DFT results

compound, space group, system, functional, largest spin moment on one atom [μB], energy relative to the unstrained cell [meV/atom], "mean in-plane stress, positive in tension [GPa]"
Mn2ZrTiO6, No. 146, -0.75% biaxial strain in the (0001) plane, LDA, 4.174, 1.410, -2.534